Formula	Space group	System	Method	Remark	Result
GdRhP	I4₁md, #109	-	PBEsol+DMFT	-	maximum long-time d-shell magnetic moment in the paramagnetic phase 0.025 μB; highest instantaneous on-site magnetic moment of the d electrons 1.169 μB; quasiparticle mass renormalization 1.042
RuPt₃	P4/nmm, #129	at 5 GPa	PBEsol+DMFT	-	maximum long-time d-shell magnetic moment in the paramagnetic phase 0.134 μB; highest instantaneous on-site magnetic moment of the d electrons 1.597 μB; quasiparticle mass renormalization 1.043
Na₂ScRuO₆	Fm3̄m, #225	-	PBEsol+DMFT	-	maximum long-time d-shell magnetic moment in the paramagnetic phase 0.302 μB; highest instantaneous on-site magnetic moment of the d electrons 1.725 μB; quasiparticle mass renormalization 1.179
PdSn	P6/mmm, #191	-	PBEsol+DMFT	-	maximum long-time d-shell magnetic moment in the paramagnetic phase 0.009 μB; highest instantaneous on-site magnetic moment of the d electrons 0.686 μB; quasiparticle mass renormalization 1.012
Y₃PdAg₂	P4/mmm, #123	-	PBEsol+DMFT	-	maximum long-time d-shell magnetic moment in the paramagnetic phase 0.020 μB; highest instantaneous on-site magnetic moment of the d electrons 0.745 μB; quasiparticle mass renormalization 1.002
copper metasilicate	Pmma, #51	(001) plane strained biaxially by -2.4%	PBEsol+DMFT	not the ground state	maximum long-time d-shell magnetic moment in the paramagnetic phase 0.853 μB; highest instantaneous on-site magnetic moment of the d electrons 0.934 μB
IrCo₂AgAl₄	R3̄m, #166	constrained to the IrCo₂NiAl₄ lattice	PBEsol+DMFT	-	maximum long-time d-shell magnetic moment in the paramagnetic phase 0.297 μB; highest instantaneous on-site magnetic moment of the d electrons 1.328 μB; quasiparticle mass renormalization 1.420
Zr₂RuSi₃	P6₃/mmc, #194	-	PBEsol+DMFT	-	maximum long-time d-shell magnetic moment in the paramagnetic phase 0.079 μB; highest instantaneous on-site magnetic moment of the d electrons 1.431 μB; quasiparticle mass renormalization 1.038
KMoBr₆	R3̄m, #166	constrained to the RbMoBr₆ lattice	PBEsol+DMFT	-	maximum long-time d-shell magnetic moment in the paramagnetic phase 0.964 μB; highest instantaneous on-site magnetic moment of the d electrons 1.893 μB; quasiparticle mass renormalization 1.715
B2 CoFe	-	-	PBEsol+DMFT	-	maximum long-time d-shell magnetic moment in the paramagnetic phase 2.313 μB; highest instantaneous on-site magnetic moment of the d electrons 2.616 μB
ZrNi6Ge6	P6/mmm	-	PBEsol+DMFT	-	maximum long-time d-shell magnetic moment in the paramagnetic phase 0.071 μB; highest instantaneous on-site magnetic moment of the d electrons 0.985 μB; quasiparticle mass renormalization 1.200
Ru₄IrCo	P3m1, #156	uniaxial strain ∥ [112̄0]: -1.6%	PBEsol+DMFT	-	maximum long-time d-shell magnetic moment in the paramagnetic phase 0.534 μB; highest instantaneous on-site magnetic moment of the d electrons 1.587 μB; quasiparticle mass renormalization 1.458